tetragonal BaMgCu intermetallic (P4/nmm)
functional: PBEsol
density of states within about 0.4 eV of the Fermi energy: 0.733 states/eV per atom

hexagonal Ni3Sb (nickel antimonide) (P6_3/mmc)
functional: WC
density of states within about 0.4 eV of the Fermi energy: 0.812 states/eV per atom

tetragonal LaAgMg5 intermetallic (P4/mmm)
functional: r2SCAN
density of states within about 0.4 eV of the Fermi energy: 0.708 states/eV per atom
Γ-point frequency of the computational cell's topmost phonon branch: 230.8 1/cm

tetragonal YZr2Pt3 intermetallic (P4/mmm)
functional: LDA
density of states within about 0.4 eV of the Fermi energy: 0.859 states/eV per atom

MgGe2 (R-3m)
functional: r2SCAN
density of states within about 0.4 eV of the Fermi energy: 0.229 states/eV per atom

Ca2PtNiN (P4/mmm)
functional: PBEsol
density of states within about 0.4 eV of the Fermi energy: 0.388 states/eV per atom

Co2Ni4Pt3 (C2/m)
functional: PBEsol
density of states within about 0.4 eV of the Fermi energy: 1.199 states/eV per atom
near-EF spin polarization: -63.54 %
arithmetic mean of the Voigt and Reuss shear moduli: 118.1 GPa
Hill Young's modulus EH: 305.4 GPa
Γ-point frequency of the computational cell's topmost phonon branch: 285.8 1/cm
max. atomic spin moment ms: 1.932 μB

orthorhombic Co4Sc2BCSi2 (Amm2)
functional: BLYP
density of states within about 0.4 eV of the Fermi energy: 0.562 states/eV per atom
ScCo2BSi–ScCo2CSi mixing energy (I4mm endmembers as reference): -4.336 meV/atom

trigonal In3N2P (P3m1), under uniaxial strain of +2% in the [11-20] direction
functional: HSE06
density of states within about 0.4 eV of the Fermi energy: 0.048 states/eV per atom
total energy per atom referenced to zero strain: 2.635 meV/atom
stress along the uniaxial loading direction (positive for tension): 2.345 GPa

monoclinic NbTa3As4Se4 (Pm)
functional: r²SCAN+rVV10
density of states within about 0.4 eV of the Fermi energy: 0.501 states/eV per atom

orthorhombic MgZrNi2 intermetallic (Immm)
functional: PBEsol
density of states within about 0.4 eV of the Fermi energy: 0.744 states/eV per atom

Pb4S7O (P1)
functional: GAM
density of states within about 0.4 eV of the Fermi energy: 0.393 states/eV per atom

triclinic HfNb3PdIn intermetallic (P1)
functional: HSE06
density of states within about 0.4 eV of the Fermi energy: 0.627 states/eV per atom

monoclinic SnAl2GeSe3S (Cm)
functional: PBEsol
density of states within about 0.4 eV of the Fermi energy: 0.269 states/eV per atom
Γ-point frequency of the computational cell's topmost phonon branch: 443.3 1/cm

orthorhombic Co4Ca2B4ON (Cmmm)
functional: r²SCAN+rVV10
density of states within about 0.4 eV of the Fermi energy: 0.502 states/eV per atom

orthorhombic Pb2Pt2Al4CaSr (Amm2)
functional: HISS
density of states within about 0.4 eV of the Fermi energy: 0.270 states/eV per atom
arithmetic mean of the Voigt and Reuss shear moduli: 35.84 GPa
Hill Young's modulus EH: 92.73 GPa
Γ-point frequency of the computational cell's topmost phonon branch: 345.5 1/cm
SrAl2PtPb–CaAl2PtPb mixing energy (I4mm endmembers as reference): 4.742 meV/atom
ν (Hill average): 0.294

Y3GeTeSe (C2)
functional: r²SCAN+SOC
density of states within about 0.4 eV of the Fermi energy: 0.314 states/eV per atom
Y3GeTe2–Y3GeSe2 mixing energy (Immm endmembers as reference): 19.23 meV/atom

hexagonal SrPd5 intermetallic (P6/mmm)
functional: r²SCAN+SOC
density of states within about 0.4 eV of the Fermi energy: 0.818 states/eV per atom

monoclinic Ba2Zn2Al intermetallic (C2/m)
functional: HSE06
density of states within about 0.4 eV of the Fermi energy: 0.550 states/eV per atom

tetragonal AgAl intermetallic (P4/nmm)
functional: HSE06
density of states within about 0.4 eV of the Fermi energy: 0.231 states/eV per atom
Γ-point frequency of the computational cell's topmost phonon branch: 304.1 1/cm

orthorhombic HfSi2GeS8 (Cmm2)
functional: LDA
density of states within about 0.4 eV of the Fermi energy: 0.240 states/eV per atom

CrMo2Si (Ama2)
functional: r2SCAN
density of states within about 0.4 eV of the Fermi energy: 0.555 states/eV per atom
Γ-point frequency of the computational cell's topmost phonon branch: 386.6 1/cm
Mo3Si–Cr3Si mixing energy (Pm-3n endmembers as reference): 53.05 meV/atom

monoclinic MnFeNi10 intermetallic (C2/m)
functional: PBEsol
density of states within about 0.4 eV of the Fermi energy: 1.134 states/eV per atom
near-EF spin polarization: -34.62 %
arithmetic mean of the Voigt and Reuss shear moduli: 110.2 GPa
Hill Young's modulus EH: 283.6 GPa
max. atomic spin moment ms: 3.035 μB
ν (Hill average): 0.287

trigonal GeSi5C5Sn (P3m1), at a pressure of 20 GPa
functional: HSE06
density of states within about 0.4 eV of the Fermi energy: 0.097 states/eV per atom

tetragonal Ti6Fe4ZnIn intermetallic (I4/mmm)
functional: BLYP
density of states within about 0.4 eV of the Fermi energy: 0.755 states/eV per atom

monoclinic Mg2Pt2Ga intermetallic (C2/m)
functional: SG4
density of states within about 0.4 eV of the Fermi energy: 0.320 states/eV per atom

monoclinic Pt2Ti2S3Se5 (Pm), under uniaxial strain of +1.5% in the [001] direction
functional: rVV10
density of states within about 0.4 eV of the Fermi energy: 0.300 states/eV per atom
total energy per atom referenced to zero strain: 0.375 meV/atom
stress along the uniaxial loading direction (positive for tension): 0.406 GPa

orthorhombic WTaNbAl9 intermetallic (Fmm2)
functional: GAM
density of states within about 0.4 eV of the Fermi energy: 0.326 states/eV per atom

Ca2PtFeN (P4/mmm)
functional: LDA
density of states within about 0.4 eV of the Fermi energy: 0.879 states/eV per atom
near-EF spin polarization: -46.36 %
max. atomic spin moment ms: 1.407 μB

trigonal TaWMo2S8 (tantalum tungsten molybdenum sulfide) (P3m1), +1.5% biaxial strain parallel to (0001)
functional: LAK
density of states within about 0.4 eV of the Fermi energy: 0.176 states/eV per atom

trigonal Al2ZrSr2BaO9 (P-3m1), -1% biaxial strain parallel to (0001)
functional: HSE06
density of states within about 0.4 eV of the Fermi energy: 0.457 states/eV per atom
total energy per atom referenced to zero strain: 2.376 meV/atom
average in-plane stress (tensile positive): -3.227 GPa

trigonal Al2Ga4NSb5 (P3m1)
functional: r2SCAN
density of states within about 0.4 eV of the Fermi energy: 0.115 states/eV per atom